Simulation summary

Q: What does DFT-LDA give for rock-salt GaAs (Fm-3m) (remark: doubtful: it includes the strain energy of another functional's geometry)?
A: The energy relative to the zinc blende structure is 263.8 meV/atom.

Task: estimate the PET-OMat-S (machine-learned potential) result for wurtzite MnN.
Answer: energy relative to the zinc blende structure 104.2 meV/atom

Task: estimate the DFT (PBE) result for wurtzite GaP (remark: doubtful: it includes the strain energy of another functional's geometry).
Answer: energy relative to the zinc blende structure 11.15 meV/atom

Task: estimate the PET-OMAD-S (machine-learned potential) result for wurtzite AlAs (P63mc).
Answer: energy relative to the zinc blende structure 2.61 meV/atom

Q: What does PET-OMAD-S (machine-learned potential) give for rock-salt BP?
A: The energy relative to the zinc blende structure is 934.6 meV/atom.

Task: estimate the DFT-LDA result for B1 ZnO.
Answer: energy relative to the zinc blende structure 113.3 meV/atom

Task: estimate the GFN1-xTB (tight binding) result for rock-salt AlP.
Answer: energy relative to the zinc blende structure 183.9 meV/atom

Task: estimate the PET-MAD-S 1.6 (machine-learned potential) result for wurtzite ZnS (P6_3mc, #186).
Answer: energy relative to the zinc blende structure 3.25 meV/atom